Crystal  Space group  System  Theory  Result
MgLaSn  I4/mmm, No. 139  neutral Sn monovacancy, 30 atoms per supercell  r²SCAN  average outward displacement of the defect's nearest neighbors 0.035 Å; maximum host-atom displacement 0.044 Å
InAu₂SbBi₂  R3m, No. 160  -  PET-OMat-S (machine-learned potential)  lowest q = 0 optical phonon frequency ν_opt (minus sign if imaginary) 29.68 cm⁻¹